DFT results

AlZrSc (space group P4/nmm, No. 129) by mBEEF => density of states N(E) averaged over approximately EF ± 0.2 eV 0.748 states/eV per atom
molybdenum monoboride (space group I41/amd, No. 141), +1.5% shear, axes [110] and [001] by DFT (r2SCAN) => mean distance to the closest neighbouring atom 2.080 Å, shortest center-to-vertex distance in the B coordination polyhedron 1.857 Å, longest B bond length in the first coordination shell 1.880 Å